With PW6B95-D3(BJ)//ωB97X-D3(BJ), we obtain for the association complex formed by WCl5 and Ga(CH3)3 in the gas phase before they exchange ligands to yield W(CH3)Cl4 and Ga(CH3)2Cl (doublet) (remark: not checked against measurements; strong spin-orbit coupling is left out) an enthalpy relative to the separated reactants at 298 K of -25.3 kJ mol⁻¹.